Calculated properties

H|Ge2|CN at +3% strain with 19×10¹² holes per cm² by VASP (PBE, rigid bands) -> Stark shift of the gap -44 meV, gate voltage -1.57 V
Cl|Si1Ge1|F at −3% strain with 20×10¹² holes per cm² by our DFT code (LDA, charged gate) -> Stark shift of the gap -58 meV
F/Si3/CH3 slab with −3% strain and hole doping of 16.5×10¹² cm⁻² by Quantum ESPRESSO (PBE, charged gate) -> Stark shift of the gap 18 meV